DFT (r2SCAN) gives P_Si at the (011) twin boundary of MnP-type NiSi (one solute atom per 0.66 nm²) (remark: not checked against measurements) a lowest segregation energy, referenced to a substitutional site in bulk NiSi (negative values favour segregation) of -0.11 eV.